Computed values

P21/c monoclinic phase of ZrO₂ with Ga dopants at 6.25% of cation sites and charge-neutralizing O vacancies at 1.56% of sites, clamped to the polar phase's (001) plane at +2% biaxial strain, in its own lowest orientation, one quasi-random Zr30Ga2O63 cell by r2SCAN+rVV10 => volume per cation site 35.08 Å³, mean in-plane stress (positive if tensile) 0.5 GPa
gadolinium-doped ZrO₂ in the polar Pca2_1 phase, Gd on 6.25% of cation sites with compensating V_O on 1.56% of O sites, (111) film at -1% biaxial strain, one quasi-random Zr30Gd2O63 cell, lowest unconstrained path found for polarization reversal in 32 formula units by r2SCAN+rVV10 (remark: 4f levels left out) => volume per cation site (at the transition state) 34.08 Å³, computed band gap (at the transition state) 4.28 eV
AlN in the NaCl (B1) structure containing 12.5% scandium on the metal sites, stress-free, one quasi-random Al42Sc6N48 cell by r2SCAN+rVV10 => volume per cation site 17.28 Å³
polar orthorhombic ZrO₂ (space group 29) with a cation-site Ce fraction of 6.25%, clamped to the polar phase's (001) plane at -1% biaxial strain, in its own lowest orientation, one quasi-random Zr30Ce2O64 cell by r2SCAN+rVV10 => volume per cation site 33.92 Å³, mean in-plane stress (positive if tensile) -4.6 GPa
Te-doped antipolar orthorhombic Pbca HfO₂ with 3.12% of the cation sites occupied by Te, stress-free, one quasi-random Hf31TeO64 cell by r2SCAN+rVV10 => volume per cation site 33.06 Å³
zinc- and zirconium-codoped wurtzite GaN, with 16.7% and 16.7% of cation sites occupied, respectively, (0001) film at -2% biaxial strain, one quasi-random Ga32Zn8Zr8N48 cell by r2SCAN+rVV10 => volume per cation site 23.53 Å³, c/a ratio 1.656, mean internal parameter u 0.3747, mean in-plane stress (positive if tensile) -7.0 GPa
La- and Nb-codoped o-ZrO₂ (Pca2₁), La at 3.12% and Nb at 3.12% of the cation sublattice, stress-free, one quasi-random Zr30LaNbO64 cell by r2SCAN+rVV10 => volume per cation site 34.21 Å³, mean polar displacement of the anions from their fluorite sites 0.284 Å
yttrium- and titanium-doped Pca2_1 HfO₂ with the two dopants on 6.25% and 3.12% of the cation sites respectively and 1.56% of the O sites vacant for charge compensation, stress-free, one quasi-random Hf29Y2TiO63 cell, uniform polarization reversal through the tetragonal structure by r2SCAN+rVV10 (remark: the tetragonal structure is distorted) => volume per cation site (at the transition state) 33.36 Å³, computed band gap (at the transition state) 3.26 eV
Y,Nb co-doped antipolar orthorhombic Pbca ZrO₂ with 12.5% Y and 12.5% Nb on the cation sites, stress-free, one quasi-random Zr24Y4Nb4O64 cell by r2SCAN+rVV10 => volume per cation site 33.86 Å³
lanthanum- and gadolinium-doped Pca2_1 HfO₂ with the two dopants on 6.25% and 6.25% of the cation sites respectively and 3.12% of the O sites vacant for charge compensation, stress-free, one quasi-random Hf28La2Gd2O62 cell, uniform polarization reversal with oxygen crossing the cation planes, through Pbcm by r2SCAN+rVV10 (remark: 4f levels left out) => volume per cation site (at the transition state) 33.73 Å³, computed band gap (at the transition state) 4.00 eV
strontium-doped ZrO₂ in the polar Pca2_1 phase, Sr on 3.12% of cation sites with compensating V_O on 1.56% of O sites, (001) film at +3% biaxial strain, one quasi-random Zr31SrO63 cell, uniform polarization reversal with the polar and spacer layers swapping roles by r2SCAN+rVV10 => volume per cation site (at the transition state) 35.80 Å³, computed band gap (at the transition state) 3.92 eV
Sc- and Ta-codoped o-Hf₀.₅Zr₀.₅O₂ (Pca2₁), Sc at 6.25% and Ta at 6.25% of the cation sublattice, stress-free, one quasi-random Hf14Zr14Sc2Ta2O64 cell by r2SCAN+rVV10 => volume per cation site 33.26 Å³, mean polar displacement of the anions from their fluorite sites 0.286 Å